Task: estimate the rev-vdW-DF2 result for Mo in place of one Ti atom in the top plane of the Si/Ti-terminated C54-TiSi2(131) surface (axes a < b < c).
Answer: h_Mo above the clean-surface top atomic plane -0.29 Å, off-centre displacement of the molybdenum atom 0.25 Å, shortest Mo–Si distance 2.49 Å, shortest Mo–Ti distance 2.88 Å, net Bader charge of Mo 0.09 e and maximal displacement magnitude among host atoms 0.15 Å